First-principles data

SiF2N(CH3)2* → N(CH3)2* + SiF2* on Si-terminated CoSi2(111)
functional: optB88-vdW//rev-vdW-DF2
remark: not checked against measurements
reaction energy relative to isolated adsorbed species, without coadsorbate interactions: 0.63 eV

amorphous multicomponent oxide with In, Ga and Zn cations in a mole ratio of 5:1:6, O atom (bonded to 1 In and 3 Zn; 3.46 Å from the defect) at an O vacancy (charge 0; the missing O was bonded to 2 In and 2 Zn; nearest metals In at 1.4 Å, Zn at 2.2 Å, Zn at 2.6 Å, Zn at 2.6 Å and In at 2.7 Å)
functional: LAK on r2SCAN geometries
remark: such values missed their lab check; a learned potential made the glass
nuclear quadrupole coupling constant C_Q of ¹⁷O: -1.06 MHz

Ta(NH3)Cp(CO)2 adsorbed on N-terminated ε-TaN(10-11)
functional: rev-vdW-DF2
remark: this method missed its lab check; a bond is so stretched that an adsorbate may be little more than its pieces; a pose with a barely broken bond is lower; some starts fell apart, so it may be short-lived
formation energy referenced to solid Ta and gas-phase CH4, H2O, NH3 and H2: 4.14 eV

freestanding 6-cation-layer (001) slab cleaved from bulk C2/m β-Ga2O3, indexed on a 12.2 × 3.0 × 5.8 Å cell, 2×1 cell, with 4 HF taken up on each face per 37 Å² cell
functional: r2SCAN+rVV10
remark: not checked against measurements
layer-resolved ECoN averaged over both slab faces, cation layer 1 from the surface: 4.8
layer-resolved ECoN averaged over both slab faces, cation layer 2 from the surface: 4.9
layer-resolved ECoN averaged over both slab faces, cation layer 3 from the surface: 4.9

cubic BAs (F-43m), interstitial H, neutral, 1 unpaired electron, 1e20 defects/cm³
functional: HSE06 (partly with r2SCAN force constants) + T-matrix and Boltzmann transport
remark: the same calculation in r2SCAN missed its lab check; leaves out scattering by the defect's spin or reorientation; from a small supercell, whose images affect the defect strongly; rough, as an atom is too loosely held to be harmonic
average phonon-defect scattering rate at 1.5 THz due to force-constant changes only: 0.25 ns⁻¹
average phonon-defect scattering rate at 2 THz due to force-constant changes only: 0.92 ns⁻¹
average phonon-defect scattering rate at 3 THz due to force-constant changes only: 9.1 ns⁻¹
average phonon-defect scattering rate at 4 THz due to force-constant changes only: 89 ns⁻¹
average phonon-defect scattering rate at 6 THz due to force-constant changes only: 40 ns⁻¹
average phonon-defect scattering rate at 8 THz due to force-constant changes only: 27 ns⁻¹

an interstitial H2 molecule in amorphous In-Ga oxide (In:Ga = 1:2)
functional: HSE06 (relaxed in HSE06)
remark: a learned potential made the glass; not checked against measurements
standard deviation across sites next to voids of the minimum single-hop activation energy for H2 → M–H + OH (q = 0): 0.19 eV
H2 migration barrier standard deviation (lowest single hop per site, over sites next to voids, defect charge 0): 0.54 eV

amorphous ternary oxide containing indium and gallium in a mole ratio of 3 to 1, In atom (bonded to 6 O; 3.91 Å from the defect) at interstitial H (charge +1; as a hydroxyl; nearest metals In at 2.7 Å, In at 2.8 Å, In at 2.8 Å, In at 3.0 Å and In at 3.0 Å)
functional: LAK on r2SCAN geometries
remark: such values missed their lab check, which had only other elements; a learned potential made the glass; includes a lasting rearrangement of the glass
¹¹⁵In quadrupolar coupling constant C_Q: -179 MHz

a-HfO2 with an OH site density of 6.7 sites/nm², reaction HfCl4 → HfCl3* + Cl* at a full inhibitor layer of aniline (bound by aniline + OH* → C6H6N* + H2O; 4.2 per nm²), 1.19 nm² cell
functional: rev-vdW-DF2//r2SCAN+rVV10
remark: not checked against measurements; an unconfirmed saddle; one patch of a glass that a learned potential made; other bonds change too
transition-state energy relative to the separated reactants: 1.56 eV
activation barrier from the adsorbed state: 2.00 eV
shift of the transition-state energy by the inhibitor, inhibited less uninhibited surface, each at its best site: 3.32 eV

TaRhSi (Pnma), r2SCAN structure, axes b < a < c
functional: PBEsol
ballistic conductance per unit area across the (111) plane: 0.162 ×10¹⁵ S/m²

Ca:Hf0.5Zr0.5O2 in the antipolar Pbca phase, 3.12 cation% Ca, with compensating V_O on 1.56% of O sites, clamped to the polar phase's (111) plane at +1% biaxial strain, in its own lowest orientation, one quasi-random Zr16Hf15CaO63 cell
functional: LDA
remark: not checked against measurements
film energy relative to the polar orthorhombic phase (Pca2_1) film: -8.5 meV per formula unit

rearranged model of F-containing a-SiO2 with HF adsorbed at an areal density of 4.1 nm⁻², 1.45 nm² cell
functional: r2SCAN+rVV10
remark: a rebuilt layer, which a real surface needn't reach; one patch of a glass that a learned potential made
Ev of the slab's upper half relative to E_vac: -8.84 eV
vacuum-referenced CBM projected on the upper half of the slab: -2.15 eV

CH2C(CH2)NH* → CH2C(CH2)N* + H* step on the Ni-terminated δ-Ni2Si(100) slab (axes b < a < c)
functional: rev-vdW-DF2
transition-state N–H bond length for the bond being broken: 1.52 Å
magnitude of the TS imaginary frequency with the slab atoms held fixed: 1011 1/cm
transition-state net Bader charge of the adsorbate: -0.99 e
change in forward activation energy on including zero-point energy: -0.17 eV

reaction Ru(Me-amd)2(CO)2(g) + 2 H2(g) → Ru(s) + 2 CH3CHNCH3(g) + C2H2(g) + 2 CO(g) + 2 NH3(g), Me-amd: N,N'-dimethylacetamidinate
functional: CCSD(T) with measured sublimation enthalpies
reaction enthalpy at 298 K: 2.55 eV

Mo substituting for Si at the coincidence interface of tetragonal MoSi2(110) with N-terminated wurtzite AlN(000-1), substituting on the most open Si site, one antisite atom per 0.71 nm², matched at 4:9 surface cells, rotated by 0.1°, AlN strained by -2.8% and -3.1%
functional: r²SCAN
remark: not checked against measurements; an idealized interface, with no sites tried inside the AlN
impurity segregation energy with respect to a substitutional lattice site in bulk MoSi2 (negative if bound): -3.13 eV

gaseous Ta(NMe2)2, name: bis(dimethylamido)tantalum
functional: ωB97M-V//ωB97X-D3(BJ)
Ta-centred 5d character of the orbital holding the additional electron in the structurally relaxed anion: 94 %
rms radius of the added electron's orbital at the anion equilibrium geometry: 1.5 Å

Si2ON2 (Cmc21), Na on Si's site
functional: DD-RSH-CAM
remark: the host's gap may be too wide
double acceptor level (-1/-2) above Ev: 3.66 eV
double acceptor level (-1/-2) below Ec: 4.45 eV
triple acceptor level (-2/-3) above Ev: 4.09 eV
triple acceptor level (-2/-3) below Ec: 4.02 eV

amorphous In-Zn oxide (In:Zn = 1:5), Zn atom (bonded to 4 O at 1.90 to 2.00 Å), defect-free, quenched sample 1
functional: HSE06 on r2SCAN geometries
remark: such values missed their lab check; a learned potential made the glass
⁶⁷Zn quadrupole coupling constant (C_Q): -16.2 MHz

reaction Al(CH3CH(CH3)O)(N(CH3)2)2* → Al(N(CH3)2)2* + CH3CH(CH3)O* on Al-terminated Al3Ti(110)
functional: r2SCAN+rVV10//rev-vdW-DF2
remark: this method puts whole depositions too far uphill
reaction energy relative to isolated adsorbed species, without coadsorbate interactions: 0.05 eV

a-Al2O3 with an OH site density of 7.2 sites/nm², bis(tert-butylimido)bis(dimethylamido)molybdenum adsorbed on a full inhibitor layer of (dimethylamino)trimethylsilane (bound by SiMe3(NMe2) + H* → SiC3H9* + C2H7N; 2.7 per nm²), 1.11 nm² cell
functional: transition-state theory on optB88-vdW//r2SCAN+rVV10
remark: not checked against measurements; crowded by its periodic images; one patch of a glass that a learned potential made; the slab has a lower form; with estimated vibrations
Arrhenius activation energy of molecular desorption at 250 °C: 1.17 eV
log10 of the rate constant for non-dissociative desorption in s⁻¹ at 150 °C: 5.7
log10 of the rate constant for non-dissociative desorption in s⁻¹ at 250 °C: 8.4
log10 of the rate constant for non-dissociative desorption in s⁻¹ at 350 °C: 10.2

polar orthorhombic (Pca21) HfO2 with Ca on 3.12% of the cation sites and compensating vacancies on 1.56% of the O sites, (111) film at +2% biaxial strain, one quasi-random Hf31CaO63 cell, uniform polarization reversal with oxygen crossing the cation planes, through Pbcm
functional: LDA
remark: not checked against measurements
ΔEsw (switching barrier): 168.6 meV per formula unit
energy offset of the reversed-polarization state from the starting state, without dopant migration: -1.0 meV per formula unit
spontaneous polarisation along c, taken as half the switched charge: 68.9 μC cm⁻²

reaction AlCpI2* → AlI2* + (Cp)* on Al-terminated γ-TiAl(110)
functional: rev-vdW-DF2
remark: this method puts whole depositions too far uphill
reaction energy relative to isolated adsorbed species, without coadsorbate interactions: -0.25 eV

monoclinic P21/c ZrO2 with 3.12% cation-site Ba doping and 1.56% of O sites vacant for charge compensation, clamped to the polar phase's (001) plane at -3% biaxial strain, in its own lowest orientation, one quasi-random Zr31BaO63 cell
functional: HSE06 on r2SCAN+rVV10 geometries
remark: not checked against measurements
film energy relative to the polar orthorhombic phase (Pca2_1) film: -33.6 meV per formula unit

reaction AlCpI2* → AlI2* + (Cp)* on Al-terminated θ-CuAl2(001)
functional: rev-vdW-DF2
transition-state Al–C bond length for the bond being broken: 2.85 Å
magnitude of the TS imaginary frequency with the slab atoms held fixed: 37 1/cm
transition-state net Bader charge of the adsorbate: -2.45 e
change in forward activation energy on including zero-point energy: -0.06 eV

Si vacancy with added 3 H near the interface of SiO2 on Si(001) (model 3), 3.4 Å into the Si from interface 1
functional: r²SCAN
remark: one site in one model; the same calculation in HSE06 missed its lab check
ε(0/-1) − E_VBM, Si: 0.62 eV